formula  space group  system  functional  remark  result
LaCuGe2  Cmcm  -  HSE06  -  calculated energy gap 0.0 eV
Ba2CuZn  P63/mmc  (10-10) surface, 3.9 Å film  HSE06  doubtful: the k-mesh, or the interpolation on it, may be too coarse  average DOS within approximately ±0.2 eV of the Fermi level 1.105 states/eV per atom
A15 tungsten  -  silver at a substitutional site (Ag_W) (14-fold site), 12.5% Ag-doped  r2SCAN  -  average of the 14 shortest interatomic distances from the doping site 2.943 Å; relative change in mean atomic volume 0.595 %
Sc-Zr-Co compound Sc2ZrCo3  No. 164  neutral scandium vacancy (V_Sc) (site 1 of 3), 36-site supercell, all Δμ = 0 relative to the elemental phases  r2SCAN  -  E_form 4.2 eV